Computed values

* GaN(0001) with an Cl to top-Ga ratio of 3:4, one impact of a neutral 25 eV Ar atom, normally incident, aimed 1.42 Å from Cl at height 1.8 Å and 0.16 Å from Ga at depth 0.1 Å, substrate temperature 0 K, depths relative to the highest substrate atom, negative above it: r²SCAN molecular dynamics (remark: one trajectory, not a mean) E_k(slab) after 42.8 fs 6.63 eV, E_k(slab) after 49.3 fs 9.13 eV, E_k(slab) after 81.9 fs 9.27 eV, E_k(slab) after 118.4 fs 7.17 eV, E_k(slab) after 152.1 fs 9.68 eV, E_k(slab) after 185.8 fs 11.04 eV
* bare β-Ga₂O₃(010), ordered monolayer of the sulfonic acid C12H26O3S (R-SO3H → RSO3* + H*, R = dodecyl, H* on a surface anion): r²SCAN+rVV10 on rev-vdW-DF2 geometries (remark: not checked against measurements; the uncoated surface has a lower, rebuilt form; a small difference, which magnifies errors) energy change per molecule added on taking the packing density from 1.46 to 2.91 per nm² (negative if energy is released) -3.7 eV, energy change per molecule added on taking the packing density from 2.91 to 4.37 per nm² (negative if energy is released) -3.6 eV
* zirconium(IV) silicate (ZrSiO₄) in No. 141, substitutional Rh impurity at the Zr site: r²SCAN with HSE06 band edges (remark: such peaks were too low in GaN) photoluminescence peak energy for radiative recombination of a conduction-band electron with the defect in charge state 0 3.69 eV
* aqueous [TiO(C5H7O2)2(H2O)], distorted octahedral, singlet, ligand bound by 4 carbonyl O; ligand, in any protonation state: acetylacetonate: B3LYP-D4/C-PCM with no outer waters length of the O–H bond to the most positive H atom 0.969 Å, zero-point energy 658.5 kJ/mol, ligancy of Ti 6
* MgCp2 adsorbed on bare TiN(111), ending in Ti, coverage 1.08 per nm², reacted: split into MgC10H6 (on Ti) and 4 × H (on Ti), 1 Mg-C and 4 C-H bonds opened: r²SCAN+rVV10 (remark: this method missed its lab check; the slab's magnetism is unchecked; the slab's magnetism is probably much exaggerated; other products may be lower) energy change on reactive adsorption of the gas-phase molecule (negative if exothermic) -8.80 eV
* tantalum(IV) carbide (TaC) in No. 225, Pd diffusion via vacancies, on the C sublattice, in a pair with one C vacancy: PBEsol on r²SCAN geometries (remark: not checked against measurements) solute–vacancy binding energy (positive = attractive) 0.12 eV
* niobium disilicide (NbSi₂) in No. 180, Cu diffusion via vacancies, on the Nb sublattice, in a pair with one Nb vacancy: PBEsol on r²SCAN geometries (remark: not checked against measurements) solute–vacancy binding energy (positive = attractive) 0.10 eV
* gas-phase dissociative ionization e⁻ + YH(tBu)2 → YH(tBu) + tBu⁺ + 2 e⁻: PBE0-D3(BJ)//ωB97X-D3(BJ) (remark: not checked against measurements) thermochemical reaction threshold ΔE(0 K) 9.08 eV
* reaction Cu(hfac)(cod)* + O* → Cu(cyclo[CH2CH2CHCHCH2CHCHCH])(hfac)* + OH* on Cu(111), cod: 1,5-cyclooctadiene, hfac: hexafluoroacetylacetonate: rev-vdW-DF2 C–H distance in the transition state, breaking bond 1.39 Å, H–O distance in the transition state, forming bond 1.24 Å, imaginary frequency of the transition state (magnitude, rigid slab) 1390 cm^-1, net Bader charge of the adsorbate at the transition state -1.10 e, change in forward activation energy on including zero-point energy -0.22 eV
* surface step Pt(CH₂CHCH₂)₂* + H* → Pt(CH₂CHCH₂)* + CH₃CHCH₂* on the (111) face of platinum: harmonic transition-state theory on rev-vdW-DF2 (remark: this method missed its lab check on barriers; the saddle is only one stage's, and another may be higher; DFT didn't follow the whole path) log10(k_f/s⁻¹) at 200 °C, per site at unit coverages 2.6, log10(k_f/s⁻¹) at 300 °C, per site at unit coverages 4.6, log10(k_f/s⁻¹) at 400 °C, per site at unit coverages 6.0, log10 of the reverse rate coefficient in s⁻¹ per surface site at 300 °C, for unit coverages of the reacting species 4.2
* adsorbate-free Ir (111) facet, Cl atom (bonded to Si, and to Ir of the surface) of intact adsorbed SiMe2Cl2, θ = 0.98 nm⁻²: r²SCAN ΔSCF on r²SCAN+rVV10 geometries (remark: its lab check passed, but had no case like this; at best metastable, as a reacted form is lower) Cl 2p3/2 core-level binding energy relative to E_F (calibrated against one experimental peak) 199.32 eV
* monoclinic hafnium(IV) oxide, In–In defect pair (In_{Hf}–In_{Hf}), ground-state structure at each charge state q: r2SCAN (remark: the pair may not be bound; not checked against measurements) trace of the relaxation volume tensor for q = -2, E_F at the VBM 8.9 Å3, relaxation volume in charge state -2 with the Fermi level at the conduction band minimum 7.1 Å3, gradient of formation energy against tensile biaxial strain, (001) plane, charge -2, p-type limit (E_F at VBM) -156 meV/%, first derivative of the defect formation energy with respect to tensile strain, [100] uniaxial stress, q = -2, Fermi level pinned at the top of the valence band -120 meV/%